Calculated properties

## In5AlAs4Sb2 in Pm
DFT-HSE06 results
calculated band-gap energy: 0.20 eV

## MoZn3 in Pm-3m, no. 221, (1 1 1) slab, film 8.8 angstroms in thickness
DFT-HSE06 results
electron work function: 4.48 eV

## Ca4ZnO5 in I4, no. 79
SevenNet-l3i5+D3(BJ) (machine-learned potential) results
remark: without LO-TO splitting
highest Γ-point phonon frequency: 439 cm^-1

## Sn3Br2I4 in P-3m1, no. 164, neutral lithium interstitial, 36 atoms per supercell
r2SCAN+rVV10 results
remark: doubtful
net spin magnetic moment per cell: 0.333 μB
highest spin magnetic moment among all atomic sites: 0.057 μB

## NiAu in P4/nmm, no. 129, (1 0 0) slab, film 11.3 angstroms in thickness
DFT-PBEsol results
specific surface energy: 1.67 J m⁻²

## La2Ru3Ni in R-3m, neutral Ru-on-La antisite, 24-atom cell, from the pure elements
DFT-HSE06 results
remark: doubtful: it includes the strain energy of another functional's geometry
E_form: 3.16 eV

## CaLa2Pd in Pnma, no. 62, (1 1 0) slab, film 9.0 angstroms in thickness
DFT-HSE06 results
density of states within about 0.2 eV of the Fermi energy: 0.963 states/eV per atom

## arsenic(III) selenide in C2/m, no. 12, neutral selenium vacancy (site 2 of 3), 30 atoms per supercell
rev-vdW-DF2 results
remark: doubtful: the cell's symmetry or starting geometry may have kept it from a lower structure
average outward displacement of the defect's nearest neighbors: 0.209 Å
maximum host-atom displacement: 0.555 Å

## EuHg in Pm-3m, no. 221, (1 1 0) slab, film 13.4 angstroms in thickness
HISS results
calculated band-gap energy: 0.00 eV

## Ba2SrCa in Cm, no. 8, zirconium replacing calcium, 1 out of 9
PET-OMat-S (machine-learned potential) results
substitutional energy: 2.13 eV

## Na2HSI in P21/m, Cl substituting for S, 1 in 8
DFT-PBEsol results
net spin magnetic moment per cell: 1 μB

## CsCl-type TiCo
PET-OMat-S (machine-learned potential) results
volume per atom: 13.3 Å^3/atom

## HfZn3Al2Ga in C2/m, no. 12
DFT-HSE06 results
formation energy from the elements: -0.18 eV atom⁻¹

## SrCaGa4O8 in Imm2, no. 44
DFT-HSE06 results
calculated widest band gap in the vicinity of the Fermi level: 4.752 eV
calculated energy separation between the highest filled and lowest empty states: 4.752 eV

## SrMo8C9 in R3m, no. 160, dopants close together
DFT-r2SCAN results
density of states within about 0.4 eV of the Fermi energy: 0.365 states/eV per atom
pair interaction energy (negative = attractive): -3.551 eV

## GeSi4 in I-4m2, no. 119
DFT-r2SCAN results
unit cell dimension a: 3.881 Å
c: 27.37 Å

## W4NbMoGe4Si8 in Amm2, no. 38
DFT-r2SCAN results
volume per atom: 14.1 Å^3/atom

## Nb2PtSi2 in C2/m, no. 12, neutral oxygen interstitial, 30 atoms per supercell
r2SCAN+rVV10 results
remark: doubtful: the average over energy may be far from the value at the Fermi level itself, and can even change the other way
density of states within about 0.4 eV of the Fermi energy: 0.410 states/eV per atom

## CoRhAs2 in P21/m, (010) surface, 5.3 Å film
DFT-r2SCAN results
mean NN distance: 2.285 Å
slab thickness between the outermost nuclei: 3.662 Å
shortest interatomic distance d_min: 2.221 Å

## Nb2RuCo3 in P63/mmc
PET-OMat-S (machine-learned potential) results
shear modulus (VRH average): 86.51 GPa
polycrystalline Young's modulus (Hill): 229.3 GPa
elastic constant C11: 360.1 GPa
elastic constant C12: 137.7 GPa
elastic constant C13: 163.5 GPa
elastic constant C33: 319.0 GPa

## GeClBr in Pmn2_1, no. 31, gold replacing germanium, 1 out of 8
r2SCAN+rVV10 results
calculated widest band gap in the vicinity of the Fermi level: 2.122 eV
calculated energy separation between the highest filled and lowest empty states: 0.000 eV

## FeCoSn4 in I422, no. 97
PET-OMat-S (machine-learned potential) results
formation energy from the elements: -0.01 eV atom⁻¹

## Mo2V2S5Se3 in Pm, no. 6, neutral selenium antisite on the molybdenum site (next to 6 S), 24 atoms per supercell
rVV10 results
density of states within about 0.4 eV of the Fermi energy: 0.526 states/eV per atom

## HfTa5W6 in Immm, no. 71, (0 0 1) slab, film 13.7 angstroms in thickness
DFT (LDA) results
remark: doubtful: it includes the strain energy of another functional's geometry
specific surface energy: 3.41 J m⁻²